* Ta2NS (Amm2), -1.2% [010] uniaxial strain: DFT-PBEsol unit-cell edge length a 5.944 Å, lattice parameter b 9.050 Å, unit-cell parameter c 6.106 Å, volumetric mass density 12.38 g/cm^3, mean nearest-neighbor separation 2.161 Å, shortest N–neighbor distance in the first coordination shell 1.981 Å